First-principles data

With transition-state theory on rev-vdW-DF2//r²SCAN+rVV10, we obtain for the reaction O-H* + Hf(NMe2)4 → O-Hf(NMe2)3* + HNMe2 (Hf(NMe2)4 = tetrakis(dimethylamido)hafnium) at a full inhibitor layer of pivalic acid (bound by tBuCOOH + OH* → C5H9O2* + H2O; 2.8 per nm²) on a-SiO<sub>2</sub> (4.1 OH/nm²) (surface cell area 1.45 nm², p = 10 Pa) (remark: not checked against measurements; an unconfirmed saddle; one patch of a glass that a learned potential made; the slab has a lower form; with estimated vibrations) a log₁₀ of the net reaction rate per surface site (s⁻¹) at 150 °C, side reactions ignored of -9.4, a log₁₀ of the net reaction rate per surface site (s⁻¹) at 250 °C, side reactions ignored of -9.0 and a log₁₀ of the net reaction rate per surface site (s⁻¹) at 350 °C, side reactions ignored of -8.8.